MoNiPt2 [I4/mmm, tetragonal] by r2SCAN -> principal EFG component V_zz at the Mo site 1.57 ×10²¹ V/m², magnitude of e²qQ/h at the Mo site 0.837 MHz, highest pure quadrupole resonance frequency of molybdenum 0.251 MHz
Ga2AlCrO6 [R3, rhombohedral] by r2SCAN + spin-orbit coupling -> m_L(Cr) with the spin axis along [−0.67 −0.36 1] -0.023 μ_B, m_L(Cr) with the spin axis along [−0.01 1 0] -0.023 μ_B